Simulation summary

HSE gives CoBiS2 (space group C2/m) a density of states within about 0.4 eV of the Fermi energy of 0.128 states/eV per atom.

r2SCAN+SOC predicts that Au3BiSn3 (space group R-3, No. 148) has an E_f of 0.01 eV per atom.

r²SCAN gives the (10-10) facet of Au4GaSc2Zn (space group R-3m, No. 166) (6.6 Å thin film) an E_surf of 1.13 J/m2.

HSE gives the (100) facet of BeCdSe2 (space group Pmn21, No. 31) (11.7 Å thin film) an ionisation energy of 6.39 eV.

HSE predicts that the (110) facet of Hf5MoRu4 (space group P4/mmm, No. 123) (4.5 Å thin film) (remark: doubtful: it includes the strain energy of another functional's geometry) has an E_surf of 2.37 J/m2.

r²SCAN gives the (11-20) surface of SrHSBr (space group P63mc) (11.7 Å film) an ionisation energy of 6.02 eV.

HSE predicts that Br2Cl4Cs2Te (space group I4/mmm, No. 139) has a calculated largest Eg near the Fermi energy of 3.084 eV and a calculated energy separation between the highest filled and lowest empty states of 3.084 eV.

r²SCAN predicts that the (110) facet of Al2CS (space group I-42d, No. 122) (10.6 Å thin film) has an ionisation energy of 5.31 eV.

r²SCAN gives a Hg substitutional on Cd (HgCd) (site 1 of 3) in Cd6S7Zn (space group F222, No. 22) (substituted fraction x = 1/12) a substitution energy E_sub of 1.20 eV.

mBEEF gives As2CuLu (space group P4/nmm, No. 129) a density of states within about 0.2 eV of the Fermi energy of 0.196 states/eV per atom.

LDA gives the (110) facet of In2Pd3Sb (space group Cmcm, No. 63) (12.2 Å thin film) (remark: doubtful: it includes the strain energy of another functional's geometry) an E_surf of 1.13 J/m2.

optPBE-vdW gives a neutral Ga-on-Cu antisite (next to 8 Cu and 4 Ga) in AuCu5Ga2 (space group I4/mmm) (32-atom cell) a density of states within about 0.4 eV of the Fermi energy of 0.298 states/eV per atom.